WMo2Se4Te2 (space group Cm), sheet, 2 layers | LDA (remark: doubtful) | conduction band minimum below the vacuum level: 4.80 eV
RbHgBiBr6 (space group P312), (11-20) surface, 14.6 Å film | LDA | conduction band minimum below the vacuum level: 4.31 eV
monoclinic SnPt3S4Se4 (space group #8), nanosheet, layer count 2 | LDA (remark: doubtful) | conduction band minimum below the vacuum level: 5.30 eV
SrAgBi (space group P63mc), (11-20) surface, 9.8 Å film | HISS | conduction band minimum below the vacuum level: 3.28 eV
hexagonal RbZnP (space group #194), (11-20) surface plane, 10.1 Å thick film | PBEsol | conduction band minimum below the vacuum level: 2.44 eV
rhombohedral SrMgBiI (space group #166), nanosheet, 1 layer thick | HSE06+D3 | conduction band minimum below the vacuum level: 3.40 eV
CdTe (space group Pbca), (110) surface, 9.0 Å film | vdW-DF3-opt1 | conduction band minimum below the vacuum level: 4.50 eV; vs expt.: CdTe (zinc blende, F-43m): electron affinity = 4.28 eV (300 K)
trigonal CeTi2O6 (space group #162), (11-20) surface plane, 7.6 Å thick film | HSE12 | conduction band minimum below the vacuum level: 4.04 eV
rhombohedral PtPd2Te3Se3 (space group #146), nanosheet, 1 layer thick | LDA (remark: doubtful) | conduction band minimum below the vacuum level: 4.20 eV
BaPdTe, (110)-oriented film, ≈11-Å-thick layer with the outermost Ba substituted by Ca, indices in the ordered crystal's lattice basis | HSE06 | conduction band minimum below the vacuum level: 3.16 eV
Cs2Pb2STe2 (space group C2/m), (010) surface, 7.9 Å film | HSE06 | conduction band minimum below the vacuum level: 2.14 eV
tetragonal SrCuSF (space group #129), (100) surface plane, 5.8 Å thick film | SG4 | conduction band minimum below the vacuum level: 2.38 eV